crystal & symmetry & theory & remark & energy difference ΔE with respect to the P2/m phase [meV/atom] \\
\hline
bismuth antimonide & P6₃/mmc, No. 194 & RPBE & doubtful: it includes the strain energy of another functional's geometry & 81.59 \\
TaW & Cmmm, No. 65 & DFT (r2SCAN) & doubtful: it includes the strain energy of another functional's geometry & -10.09 \\